{"formula": "a-InGaZnO (In:Ga:Zn = 1:2:1)", "case": "O atom (neighbours Ga at 1.88 Å (which has 5 O), Zn at 1.89 Å (3 O), Zn at 2.11 Å (4 O), In at 2.36 Å (6 O); 2.41 Å from the defect) at an O vacancy holding one H (charge +1; as H on metal; the missing O was bonded to 1 Ga and 3 Zn; nearest metals Zn at 1.7 Å, Zn at 1.9 Å, Zn at 2.1 Å, Ga at 2.7 Å and In at 3.5 Å)", "xc": "r²SCAN", "remark": "such values missed their lab check; a learned potential made the glass; the sign means little, as η is near 1", "oxygen-17 quadrupolar coupling C_Q [MHz]": 2.96, "η (EFG)": 0.86}
{"formula": "melt-quenched amorphous InGaZnO4 (quench rate 3 K/ps)", "case": "O atom (bonded to 1 In, 1 Ga and 1 Zn; 3.66 Å from the defect) at an O vacancy holding one H (charge -1; as H on metal; the missing O was bonded to 2 Ga and 1 Zn; nearest metals Zn at 1.4 Å, Ga at 1.4 Å, Ga at 2.0 Å, Zn at 3.4 Å and Zn at 3.7 Å)", "xc": "HSE06 on r2SCAN geometries", "remark": "such values missed their lab check; a learned potential made the glass; it may ionize in a larger cell; metals trap two of the electrons, and in HSE06 such forms are almost never as stable as charge +1", "oxygen-17 quadrupolar coupling C_Q [MHz]": 4.75}
{"formula": "a-InGaZnO (In:Ga:Zn = 2:1:2)", "case": "O atom (neighbours In at 2.09 Å (which has 5 O), In at 2.12 Å (4 O), In at 2.23 Å (6 O), In at 2.47 Å (7 O); 2.52 Å from the defect) at an O vacancy (charge 0; the missing O was bonded to 3 In; nearest metals In at 1.8 Å, In at 1.9 Å, In at 2.5 Å, In at 3.2 Å and Zn at 3.5 Å)", "xc": "HSE06 on r2SCAN geometries", "remark": "such values missed their lab check; a learned potential made the glass", "oxygen-17 quadrupolar coupling C_Q [MHz]": 2.59, "η (EFG)": 0.04}
{"formula": "glassy Ga2O3", "case": "O atom (bonded to 3 Ga; 3.01 Å from the defect) at an O vacancy holding one H (charge -1; as H on metal; the missing O was bonded to 3 Ga; nearest metals Ga at 1.6 Å, Ga at 1.6 Å, Ga at 2.1 Å, Ga at 3.3 Å and Ga at 3.4 Å)", "xc": "HSE06 on r2SCAN geometries", "remark": "such values missed their lab check; a learned potential made the glass; metals trap two of the electrons, and in HSE06 such forms are almost never as stable as charge +1", "oxygen-17 quadrupolar coupling C_Q [MHz]": 4.46}
{"formula": "amorphous In-Ga-Zn oxide (In:Ga:Zn = 3:1:2)", "case": "O atom (bonded to 2 In, 1 Ga and 1 Zn; to 2 In and 1 Ga without the defect; 4.00 Å from the defect) at interstitial H (charge -1; as H on metal; nearest metals In at 1.8 Å, In at 2.1 Å, Zn at 2.6 Å, Ga at 3.1 Å and In at 3.2 Å)", "xc": "LAK on r2SCAN geometries", "remark": "such values missed their lab check; a learned potential made the glass; usually not the lowest form at this charge", "oxygen-17 quadrupolar coupling C_Q [MHz]": 4.17}
{"formula": "glassy In2O3", "case": "O atom (bonded to 4 In at 2.07 to 2.28 Å), defect-free, melt-quenched sample 4", "xc": "HSE06 on r2SCAN geometries", "remark": "such values missed their lab check; a learned potential made the glass", "oxygen-17 quadrupolar coupling C_Q [MHz]": 3.57}
{"formula": "amorphous In-Ga-Zn oxide (In:Ga:Zn = 2:1:1)", "case": "O atom (bonded to 2 In and 1 Ga; 3.15 Å from the defect) at interstitial H (charge +1; as a hydroxyl; nearest metals Zn at 2.5 Å, In at 2.6 Å, In at 2.7 Å, In at 2.9 Å and In at 3.2 Å)", "xc": "LAK on r2SCAN geometries", "remark": "such values missed their lab check; a learned potential made the glass", "oxygen-17 quadrupolar coupling C_Q [MHz]": 4.13}
{"formula": "amorphous indium gallium oxide with an atomic In:Ga ratio of 1:5", "case": "O atom (bonded to 2 In and 2 Ga; 3.34 Å from the defect) at interstitial H (charge -1; as a hydroxyl; nearest metals Ga at 2.5 Å, In at 2.5 Å, Ga at 2.5 Å, Ga at 2.8 Å and In at 2.9 Å)", "xc": "LAK on r2SCAN geometries", "remark": "such values missed their lab check; a learned potential made the glass; metals trap two of the electrons, and in HSE06 such forms are almost never as stable as charge +1", "oxygen-17 quadrupolar coupling C_Q [MHz]": -4.23}
{"formula": "amorphous gallium zinc oxide with an atomic Ga:Zn ratio of 5:1", "case": "O atom (bonded to 3 Ga; 2.96 Å from the defect) at interstitial H (charge +1; as a hydroxyl; nearest metals Ga at 2.4 Å, Ga at 2.6 Å, Ga at 2.6 Å, Ga at 2.8 Å and Ga at 3.4 Å)", "xc": "r²SCAN", "remark": "such values missed their lab check; a learned potential made the glass; includes a lasting rearrangement of the glass", "oxygen-17 quadrupolar coupling C_Q [MHz]": 4.62, "η (EFG)": 0.45}
{"formula": "amorphous indium zinc oxide with an atomic In:Zn ratio of 1:1", "case": "O atom (bonded to 4 In; 3.32 Å from the defect) at interstitial H (charge +1; as a hydroxyl; nearest metals Zn at 2.4 Å, In at 2.5 Å, Zn at 2.6 Å, In at 2.7 Å and Zn at 2.7 Å)", "xc": "r²SCAN", "remark": "such values missed their lab check; a learned potential made the glass; includes a lasting rearrangement of the glass", "oxygen-17 quadrupolar coupling C_Q [MHz]": -1.62, "η (EFG)": 0.69}
{"formula": "amorphous indium zinc oxide with an atomic In:Zn ratio of 1:5", "case": "O atom (bonded to 4 Zn; 3.03 Å from the defect) at an O vacancy holding one H (charge -1; as H on metal; the missing O was bonded to 1 In and 3 Zn; nearest metals Zn at 1.8 Å, Zn at 2.2 Å, In at 2.3 Å, Zn at 2.5 Å and Zn at 3.1 Å)", "xc": "r²SCAN", "remark": "such values missed their lab check; a learned potential made the glass; it may ionize in a larger cell; metals trap two of the electrons, and in HSE06 such forms are almost never as stable as charge +1", "oxygen-17 quadrupolar coupling C_Q [MHz]": 2.32, "η (EFG)": 0.89}
{"formula": "a-InGaZnO (In:Ga:Zn = 3:1:1)", "case": "O atom (bonded to 4 Zn at 1.96 to 2.05 Å), defect-free, melt-quenched sample 4", "xc": "LAK on r2SCAN geometries", "remark": "such values missed their lab check; a learned potential made the glass", "oxygen-17 quadrupolar coupling C_Q [MHz]": -0.74}
{"formula": "a-InGaZnO (In:Ga:Zn = 1:4:1)", "case": "O atom (bonded to 1 In and 3 Ga; 3.99 Å from the defect) at an O vacancy (charge 0; the missing O was bonded to 3 Ga; nearest metals Ga at 1.4 Å, Ga at 1.6 Å, Ga at 2.1 Å, Ga at 2.8 Å and Ga at 3.4 Å)", "xc": "HSE06 on r2SCAN geometries", "remark": "such values missed their lab check; a learned potential made the glass", "oxygen-17 quadrupolar coupling C_Q [MHz]": 2.60}
{"formula": "a-InGaZnO (In:Ga:Zn = 5:1:3)", "case": "O atom (bonded to 2 In, 1 Ga and 1 Zn; 3.04 Å from the defect) at an O vacancy holding one H (charge +1; as H on metal; the missing O was bonded to 2 In and 2 Zn; nearest metals Zn at 1.7 Å, In at 2.5 Å, In at 2.7 Å, Zn at 2.8 Å and Ga at 3.1 Å)", "xc": "LAK on r2SCAN geometries", "remark": "such values missed their lab check; a learned potential made the glass; includes a lasting rearrangement of the glass", "oxygen-17 quadrupolar coupling C_Q [MHz]": -3.20}
{"formula": "amorphous In-Ga-Zn oxide (In:Ga:Zn = 1:1:4)", "case": "O atom (bonded to 1 In and 2 Zn; to 1 In and 3 Zn without the defect; 1.64 Å from the defect) at interstitial H (charge +1; as a hydroxyl; nearest metals Zn at 2.4 Å, Zn at 2.4 Å, Zn at 2.5 Å, Zn at 2.7 Å and Zn at 2.8 Å)", "xc": "r²SCAN", "remark": "such values missed their lab check; a learned potential made the glass; the sign means little, as η is near 1", "oxygen-17 quadrupolar coupling C_Q [MHz]": 4.07, "η (EFG)": 0.98}
{"formula": "amorphous In-Zn oxide (In:Zn = 1:3)", "case": "O atom (bonded to 1 In and 3 Zn at 1.93 to 2.11 Å), defect-free, quenched sample 2", "xc": "HSE06 on r2SCAN geometries", "remark": "such values missed their lab check; a learned potential made the glass; the sign means little, as η is near 1", "oxygen-17 quadrupolar coupling C_Q [MHz]": 2.60}
{"formula": "a-InGaZnO (In:Ga:Zn = 4:2:3)", "case": "O atom (bonded to 2 In and 1 Zn; 2.88 Å from the defect) at interstitial H (charge -1; as a hydroxyl; nearest metals Ga at 2.4 Å, Zn at 2.5 Å, Ga at 2.8 Å, Ga at 2.9 Å and In at 3.0 Å)", "xc": "LAK on r2SCAN geometries", "remark": "such values missed their lab check; a learned potential made the glass; it may ionize in a larger cell; metals trap two of the electrons, and in HSE06 such forms are almost never as stable as charge +1; includes a lasting rearrangement of the glass", "oxygen-17 quadrupolar coupling C_Q [MHz]": 5.34}
{"formula": "a-InGaZnO (In:Ga:Zn = 10:1:1)", "case": "O atom (neighbours Ga at 1.81 Å (which has 4 O), In at 2.18 Å (7 O), In at 2.21 Å (6 O), In at 2.63 Å (5 O); 2.59 Å from the defect) at interstitial H (charge -1; as H on metal; nearest metals In at 1.9 Å, In at 2.0 Å, Ga at 2.8 Å, Ga at 3.0 Å and In at 3.1 Å)", "xc": "LAK on r2SCAN geometries", "remark": "such values missed their lab check; a learned potential made the glass; usually not the lowest form at this charge", "oxygen-17 quadrupolar coupling C_Q [MHz]": 3.30, "η (EFG)": 0.45}
{"formula": "a-InGaZnO (In:Ga:Zn = 1:3:6)", "case": "O atom (bonded to 1 Ga and 2 Zn; to 1 In, 1 Ga and 2 Zn without the defect; 3.94 Å from the defect) at an O vacancy (charge +2; the missing O was bonded to 1 In and 3 Zn; nearest metals Zn at 2.2 Å, In at 2.4 Å, Zn at 2.8 Å, Ga at 3.0 Å and Zn at 3.0 Å)", "xc": "LAK on r2SCAN geometries", "remark": "such values missed their lab check; a learned potential made the glass", "oxygen-17 quadrupolar coupling C_Q [MHz]": 2.87}
{"formula": "a-InGaZnO (In:Ga:Zn = 1:1:2)", "case": "O atom (bonded to 1 In, 1 Ga and 1 Zn; 3.39 Å from the defect) at interstitial H (charge +1; as a hydroxyl; nearest metals In at 2.5 Å, In at 2.6 Å, Zn at 2.7 Å, In at 2.8 Å and Zn at 2.8 Å)", "xc": "HSE06 on r2SCAN geometries", "remark": "such values missed their lab check; a learned potential made the glass", "oxygen-17 quadrupolar coupling C_Q [MHz]": 4.27}
{"formula": "amorphous indium gallium oxide with an atomic In:Ga ratio of 3:1", "case": "O atom (bonded to 4 In; 3.64 Å from the defect) at an O vacancy holding one H (charge -1; as H on metal; the missing O was bonded to 4 In; nearest metals Ga at 1.6 Å, In at 2.2 Å, In at 2.3 Å, In at 2.6 Å and In at 3.7 Å)", "xc": "r²SCAN", "remark": "such values missed their lab check; a learned potential made the glass; it may ionize in a larger cell; metals trap two of the electrons, and in HSE06 such forms are almost never as stable as charge +1", "oxygen-17 quadrupolar coupling C_Q [MHz]": 2.75, "η (EFG)": 0.83}
{"formula": "a-InGaZnO (In:Ga:Zn = 4:1:1)", "case": "O atom (bonded to 3 In; to 3 In and 1 Zn without the defect; 3.92 Å from the defect) at an O vacancy holding two H (charge 0; as two H on metals; the missing O was bonded to 3 In and 1 Zn; nearest metals In at 2.1 Å, In at 2.1 Å, In at 2.1 Å, In at 3.3 Å and In at 3.8 Å)", "xc": "r²SCAN", "remark": "such values missed their lab check; a learned potential made the glass; includes a lasting rearrangement of the glass", "oxygen-17 quadrupolar coupling C_Q [MHz]": 4.78, "η (EFG)": 0.61}
{"formula": "amorphous gallium zinc oxide with an atomic Ga:Zn ratio of 1:5", "case": "O atom (bonded to 4 Zn; 2.99 Å from the defect) at an O vacancy (charge 0; the missing O was bonded to 4 Zn; nearest metals Zn at 1.6 Å, Zn at 1.7 Å, Zn at 1.7 Å, Zn at 1.9 Å and Zn at 3.7 Å)", "xc": "r²SCAN", "remark": "such values missed their lab check; a learned potential made the glass", "oxygen-17 quadrupolar coupling C_Q [MHz]": -2.25, "η (EFG)": 0.45}
{"formula": "a-InGaZnO (In:Ga:Zn = 2:3:1)", "case": "O atom (bonded to 3 In and 1 Ga; 2.89 Å from the defect) at interstitial H (charge +1; as a hydroxyl; nearest metals Ga at 2.4 Å, Ga at 2.7 Å, In at 2.7 Å, Zn at 2.8 Å and Ga at 2.9 Å)", "xc": "HSE06 on r2SCAN geometries", "remark": "such values missed their lab check; a learned potential made the glass", "oxygen-17 quadrupolar coupling C_Q [MHz]": -3.56}